magnesium on the indium site near the interface of a-HfO₂ on a-In₃GaZn₂O₈, 1.1 Å into the amorphous In3GaZn2O8 from interface 2, at a site bonded to 6 O by HSE06 (remark: one site in one model; shallow levels aren't counted) -> stable defect charge at EF − EV = 0, with EV that of a-In₃GaZn₂O₈ 1 e, q at EF = E_CBM of amorphous In₃GaZn₂O₈ -1 e